Simulation summary

Task: estimate the PBEsol result for Cd₃BN₃ (#123).
Answer: elastic tensor component C33 175.0 GPa, elastic tensor component C44 20.70 GPa, polycrystalline Poisson's ratio ν (Hill average) 0.378, isotropic aggregate V_P 4.788 km/s, shear sound speed (polycrystalline) 2.119 km/s and Debye temperature from elastic constants 300.6 K

Q: What does PBEsol give for YPd₅Ge₂ (#71)?
A: The cell parameter a is 3.800 Å, the unit cell dimension b is 7.167 Å, the c is 9.776 Å, the D_calc is 9.559 g cm⁻³ and the average nearest-neighbor distance ⟨d_NN⟩ is 2.496 Å.

Q: What does PBEsol give for Sn2LaPt (Cmcm)?
A: The average volume per atom is 23.7 Å3/atom.

Q: What does r2SCAN give for WNi5Al4 (P4/mmm) (-3% biaxial strain in the (001) plane)?
A: The (001) out-of-plane strain is 4.767 %.

Task: estimate the PBEsol result for Pt₄P₂O₉ (#62).
Answer: formation energy from the elements -0.96 eV atom⁻¹

Q: What does PBEsol give for ZrVW (Imma) (+2.4% uniaxial strain along [001])?
A: The density of states within about 0.2 eV of the Fermi energy is 1.165 states/eV per atom, the E_strain is 3.656 meV atom⁻¹ and the uniaxial stress (+ tensile, − compressive) is 3.038 GPa.

Q: What does MACE-MPA-0 (machine-learned potential) give for Hf4IrNi3 (R-3m)?
A: The average volume per atom is 16.6 Å3/atom.

Q: What does r2SCAN+D3(BJ) give for VPtSe₃Te (#8) (+1% (100) biaxial strain)?
A: The largest local spin magnetic moment μ_spin is 1.379 μ_B, the E_strain is 1.868 meV atom⁻¹ and the direction-averaged in-plane stress σ_ip (positive for tension) is 1.313 GPa.

Q: What does r2SCAN+D3(BJ) give for C₁₄H₁₄N₄O₆ (#2) (pressurized to 4.5 GPa)?
A: The distance from hydrogen to the furthest atom in its first coordination sphere is 1.094 Å and the dilatation ΔV/V is -13.51 %.

Q: What does r2SCAN give for ZnCuAl4O8 (F-43m)?
A: The density of states within about 0.4 eV of the Fermi energy is 0.222 states/eV per atom, the spin polarization near E_F is -97.94 % and the largest local spin magnetic moment μ_spin is 0.649 μ_B.

Q: What does r2SCAN give for orthoenstatite-type magnesium metagermanate ((001) plane strained biaxially by -2.25%, remaining dimensions unchanged)?
A: The reciprocal of the direction-averaged inverse hole effective mass is 6.110 m_e, the E_strain is 11.12 meV atom⁻¹ and the direction-averaged in-plane stress σ_ip (positive for tension) is -7.389 GPa.

Task: estimate the WC result for PbTiAs2O8 (C2/m).
Answer: computed lowest direct bandgap 2.408 eV

Task: estimate the r2SCAN result for ReNiSn (#215).
Answer: density of states within about 0.4 eV of the Fermi energy 0.787 states/eV per atom, spin polarization near E_F 4.51 %, largest local spin magnetic moment μ_spin 1.070 μ_B and total-energy difference E − E(ordered F4̄3m) 22.72 meV atom⁻¹

Q: What does CAM-B3LYP+SOC give for NaLuTe₂ (#194)?
A: The computed energy band gap is 4.19 eV.

Q: What does SCAN give for Ba₂YZrO₆ (#12) (remark: doubtful: it includes the strain energy of another functional's geometry)?
A: The formation energy from the elements is -3.38 eV atom⁻¹.

Q: What does GLLB-SC give for SbAs₃Se₆ (#11) (uniaxial strain ε = +1.6% along [100])?
A: The computed lowest direct bandgap is 1.225 eV.